crystal	system	method	remark	result
polar o-phase (Pca21) HfO₂ (100) film with 4 layers of metal ions and vacuum on both sides	polarization along c, H₂O adsorbed on both sides, 2 per side per 25 Å² surface cell	HSE06 on r²SCAN+rVV10 geometries	not checked against measurements; sensitive to the arrangement of H; the k-mesh can miss a band edge	Eea averaged over the two sides 0.82 eV
8-cation-layer (11-20) free-standing slab of La₂O₃ in the hexagonal P-3m1 phase	planes indexed using lattice constants 3.9, 3.9, 6.1 Å, after adsorption of 4 H₂O on each face of the 41 Å² cell	one-shot HSE06 on r²SCAN+rVV10 orbitals and geometries	not checked against measurements; some molecules are loosely bound and turn easily; sensitive to the arrangement of H; the k-mesh can miss a band edge	electron affinity χ referenced to the bulk CBM on the side with the higher vacuum level 0.93 eV; bulk-referenced electron affinity (lower-vacuum-level side) 0.75 eV
free-standing (100) slab of antipolar orthorhombic (Pbca) Hf₀.₅Zr₀.₅O₂ with 6 cation layers	3 H₂O adsorbed on each side of the slab per 27 Å² cell, Hf and Zr on alternating planes, indexed to a 10.0 × 5.2 × 5.1 Å bulk cell	r²SCAN+rVV10	not checked against measurements; some molecules are loosely bound and turn easily; sensitive to the arrangement of H; the k-mesh can miss a band edge	average bulk-based EA of the two surfaces 2.03 eV